1. orthorhombic AuAl5Si4 [Cmcm]: r2SCAN formation energy per atom -0.1 eV/atom
2. Pb2PoS [R-3m]: r2SCAN formation energy per atom -0.4 eV/atom
3. CuPtS2 [Pmmm]: r2SCAN+rVV10 formation energy per atom -0.3 eV/atom
4. orthorhombic YMnTe3 [Pnma]: r2SCAN+rVV10 formation energy per atom -1.0 eV/atom
5. orthorhombic MnMoBO4 [Pnma]: r2SCAN+U formation energy per atom -2.2 eV/atom
6. monoclinic MgScTaO5 [P2_1/c]: r2SCAN+U formation energy per atom -3.4 eV/atom
7. ZnNi4NbO8 [R3m]: r2SCAN+U formation energy per atom -1.6 eV/atom
8. triclinic IrV2O5 [P1]: r2SCAN+U formation energy per atom -1.9 eV/atom
9. tetragonal YSc4N5 [P4/nmm]: r2SCAN formation energy per atom -2.1 eV/atom
10. trigonal Ta2PtSn3 [P3m1]: r2SCAN formation energy per atom -0.2 eV/atom
11. Sr5Ca2Hf7(BO3)14 [R3]: PBE0 formation energy per atom -3.1 eV/atom
12. triclinic RhMo2Te4 [P-1]: r2SCAN+rVV10 formation energy per atom -0.3 eV/atom
13. KCuTe [P63/mmc]: r2SCAN formation energy per atom -0.7 eV/atom
14. Co2Ni4B [P4/nbm]: r2SCAN formation energy per atom -0.1 eV/atom
15. orthorhombic MnFeGe2 [Pmm2]: r2SCAN formation energy per atom -0.1 eV/atom
16. orthorhombic TiMnAuP [Pmm2]: r2SCAN+rVV10 formation energy per atom -0.8 eV/atom
17. monoclinic GeV2S5 [C2/m]: r2SCAN+rVV10 formation energy per atom -0.8 eV/atom
18. rhombohedral ordered Hg0.6Cd0.4Te [R3m]: r2SCAN+rVV10 formation energy per atom -0.3 eV/atom
19. tetragonal CuHgO2 [I4_1/a]: r2SCAN formation energy per atom -0.5 eV/atom
20. monoclinic MgZrSnO4 [Pc]: r2SCAN+rVV10 formation energy per atom -2.8 eV/atom
21. triclinic Ti2ON2 [P1]: HSE06 formation energy per atom -2.0 eV/atom
22. hexagonal FeOs4AlB2 [P-6m2]: r2SCAN formation energy per atom -0.1 eV/atom
23. ZrMnAu2 [C2/m]: r2SCAN formation energy per atom -0.5 eV/atom
24. VSi19CN29H10 [P1]: r2SCAN formation energy per atom -1.0 eV/atom